compound, symmetry, system, theory, result, experiment
TiTaRuAl, P4mm, with the lattice vectors of TiTaRuCo, DFT (LDA), DOS near EF (about ±0.2 eV) 1.018 states/eV per atom; mean Fermi velocity ⟨vF⟩ 1.898 10⁵ m/s, -
HfPt2CoSi4, Pm, -, WC, DOS near EF (about ±0.2 eV) 0.366 states/eV per atom, -
ordered Zr0.5Ti0.5Si, Cmmm, -, DFT-PBEsol, DOS near EF (about ±0.2 eV) 0.525 states/eV per atom, -
Ru3SnC, Pm-3m, -, DFT-r2SCAN, DOS near EF (about ±0.2 eV) 0.280 states/eV per atom, -
hcp Pd, P63/mmc, -, DFT-PBE, DOS near EF (about ±0.2 eV) 2.403 states/eV per atom; mean Fermi velocity ⟨vF⟩ 2.367 10⁵ m/s; G_VRH 37.75 GPa; Young's modulus (Voigt–Reuss–Hill average) 105.4 GPa; elastic stiffness coefficient c11 233.9 GPa; elastic stiffness coefficient c12 159.5 GPa, "Pd (Fm-3m): shear modulus = 48.1 GPa (293 K), Young's modulus = 123 GPa (polycrystal, 293 K)"
AuSbS2, P4mm, uniaxially strained by -1.2% along [110], PBE+D3(BJ), DOS near EF (about ±0.2 eV) 0.230 states/eV per atom; mean Fermi velocity ⟨vF⟩ 10.44 10⁵ m/s; strain energy 1.265 meV/atom; tension-positive uniaxial stress -1.592 GPa, -
PtNi3GeSi3, Pm, -1.2% biaxial strain in the (010) plane, DFT (LDA), DOS near EF (about ±0.2 eV) 0.298 states/eV per atom, -
MoCu, P4/nmm, on the lattice of TiCu, WC, DOS near EF (about ±0.2 eV) 0.652 states/eV per atom; mean Fermi velocity ⟨vF⟩ 3.622 10⁵ m/s, -
CrTiN2, P4/mmm, uniaxially strained by +3.6% along [001], DFT-PBE, DOS near EF (about ±0.2 eV) 0.360 states/eV per atom; mean Fermi velocity ⟨vF⟩ 5.378 10⁵ m/s; spin polarization near the Fermi level -8.55 %; maximum site-projected spin moment 2.307 μ_B, -
NbVP2, Imm2, -4.5% biaxial strain in the (001) plane, revTPSS, DOS near EF (about ±0.2 eV) 0.286 states/eV per atom; mean Fermi velocity ⟨vF⟩ 2.892 10⁵ m/s, -
HgZnGaAs2, P2/m, -, DFT-PBE, DOS near EF (about ±0.2 eV) 0.350 states/eV per atom, -
Ag3In3GaSb, Pm, -, revPBE, DOS near EF (about ±0.2 eV) 0.347 states/eV per atom, -